Calculated properties

rock-salt ZrN (space group Fm-3m) by r2SCAN → electron-phonon coupling strength λ 0.839, electron mean free path at 300 K 4.783 nm; vs experimental value: electron–phonon coupling constant = 0.67
Lu2Rh2Sb (space group Immm), on the lattice of La2Rh2Sb by PBEsol → electron-phonon coupling strength λ 0.747, electron mean free path at 300 K 2.993 nm